First-principles data

## In2PS (P-6m2)
r2SCAN meta-GGA results
formation energy: -0.32 eV per atom